DFT-HSE06 run on baddeleyite-type HfO2, complex of a magnesium dopant on a hafnium site and a scandium dopant on a hafnium site finished: metastable (2-/-) charge transition level above the VBM = 1.84 eV, metastable (2-/-) charge transition level below the CBM = 3.85 eV, metastable (3-/2-) charge transition level above the VBM = 1.45 eV, metastable (3-/2-) charge transition level below the CBM = 4.23 eV